DFT results

alpha-alumina, gold interstitial defect (Auᵢ), charge 0, spin 1/2, about C1 symmetry, nucleus: O with 3 Al at 1.82 to 1.95 Å and 1 Au at 2.23 Å, 2.23 Å from the atom with the most spin by r²SCAN on HSE06 geometries (remark: this charge is never the stable one) -> quadrupole coupling eQVzz/h of ¹⁷O 1.71 MHz, net spin on the atom (in its Voronoi cell) 0.145 electrons
HfZrO4 in Pc, Mg on Hf's site next to Ta on Hf's site, polar orthorhombic phase, Hf and Zr in alternate (001) planes, charge 0, spin 1/2, about C1 symmetry, nucleus: O with 1 Mg at 2.10 Å, 1 Hf at 2.27 Å and 1 Zr at 2.28 Å, with the most spin by r²SCAN on HSE06 geometries -> quadrupole coupling eQVzz/h of ¹⁷O -13.5 MHz, net spin on the atom (in its Voronoi cell) 0.802 electrons
monoclinic zirconia in P2₁/c, chromium atom occupying a zirconium lattice site (Cr_Zr), charge -2, spin 2, about C1 symmetry, nucleus: O with 3 Zr at 2.06 to 2.18 Å, 2.8 Å from the atom with the most spin by r²SCAN on HSE06 geometries -> quadrupole coupling eQVzz/h of ¹⁷O 0.67 MHz, net spin on the atom (in its Voronoi cell) 0.025 electrons
monoclinic hafnium oxide in P2₁/c, silicon–zirconium complex (Si_Hf–Zr_Hf), charge -1, spin 1/2, about C1 symmetry, nucleus: O with 1 Si at 1.70 Å, 1 Hf at 2.12 Å and 1 Zr at 2.14 Å, 1.7 Å from the atom with the most spin by r²SCAN on HSE06 geometries -> quadrupole coupling eQVzz/h of ¹⁷O 2.27 MHz, net spin on the atom (in its Voronoi cell) 0.043 electrons
rutile titanium dioxide, aluminum–gallium complex (Al_Ti–Ga_Ti), charge -1, spin 1/2, about C1 symmetry, nucleus: O with 2 Ti at 1.89 to 1.99 Å and 1 Al at 1.94 Å, 2.69 Å from the atom with the most spin, mean of 2 alike by PBEsol on HSE06 geometries (remark: this charge is never the stable one; the sign means little, as η is near 1) -> quadrupole coupling eQVzz/h of ¹⁷O -1.44 MHz
C-type yttrium oxide, germanium–zirconium complex (Ge_Y–Zr_Y), charge +1, spin 1/2, on the Y site with 6 O at a mean 2.28 Å and the Y site with 6 O at a mean 2.28 Å, about C1 symmetry, nucleus: O with 1 Zr at 2.00 Å and 2 Y at 2.21 to 2.30 Å, 3.04 Å from the atom with the most spin by DD-PBE0 on HSE06 geometries (remark: this charge is never the stable one; the sign means little, as η is near 1) -> quadrupole coupling eQVzz/h of ¹⁷O -0.97 MHz
beta-Ga2O3 in C2/m, interstitial C, charge +1, spin 1/2, about C1 symmetry, nucleus: O with 1 C at 1.34 Å and 2 Ga at 1.93 to 2.05 Å, 1.34 Å from the atom with the most spin by HSE (remark: this charge is never the stable one; the sign means little, as η is near 1) -> quadrupole coupling eQVzz/h of ¹⁷O 7.33 MHz, field-gradient asymmetry η 0.94
hexagonal lanthanum oxide in P3̄m1, germanium–hydrogen complex (Ge_La–Hᵢ), charge +1, spin 1/2, about Cs symmetry, nucleus: O with 1 H at 0.98 Å and 5 La at 2.58 to 2.85 Å, 3.28 Å from the atom with the most spin by r²SCAN on HSE06 geometries (remark: this charge is never the stable one) -> quadrupole coupling eQVzz/h of ¹⁷O -7.06 MHz, net spin on the atom (in its Voronoi cell) 0.021 electrons
zinc oxide, ruthenium atom occupying a zinc lattice site (Ru_Zn), charge 0, spin 2, about Cs symmetry, nucleus: O with 4 Zn at 1.96 to 1.98 Å, 5.0 Å from the atom with the most spin, mean of 4 alike by DD-PBE0 on HSE06 geometries (remark: the sign means little, as η is near 1) -> quadrupole coupling eQVzz/h of ¹⁷O 0.28 MHz
zircon-type hafnium silicate, phosphorus–vacancy complex (P_Si–V_Hf), charge 0, spin 1/2, about C1 symmetry, nucleus: O with 1 Si at 1.63 Å and 2 Hf at 2.11 to 2.26 Å, 2.85 Å from the atom with the most spin by r²SCAN on HSE06 geometries (remark: this charge is never the stable one) -> quadrupole coupling eQVzz/h of ¹⁷O 2.66 MHz, net spin on the atom (in its Voronoi cell) 0.018 electrons
magnesium oxide, boron–gallium complex (B_Mg–Ga_Mg), charge +1, spin 1/2, about Cs symmetry, nucleus: O with 1 B at 1.53 Å and 5 Mg at 2.09 to 2.40 Å, 1.53 Å from the atom with the most spin, mean of 2 alike by r²SCAN on HSE06 geometries (remark: this charge is never the stable one) -> quadrupole coupling eQVzz/h of ¹⁷O -4.24 MHz, net spin on the atom (in its Voronoi cell) 0.042 electrons